Formula & System & Method & Remark & Nuclear quadrupole coupling constant C_Q of ⁷¹Ga [MHz] \\
\hline
amorphous InGaZnO4 of low density (4.75 g/cm³) & Ga atom (bonded to 4 O; 2.53 Å from the defect) at interstitial H (charge -1; as a hydroxyl; nearest metals Ga at 2.4 Å, Ga at 2.5 Å, Zn at 2.5 Å, Zn at 3.2 Å and In at 3.4 Å) & LAK on r²SCAN geometries & such values missed their lab check; a learned potential made the glass; metals trap two of the electrons, and in HSE06 such forms are almost never as stable as charge +1; includes a lasting rearrangement of the glass & 13.2 \\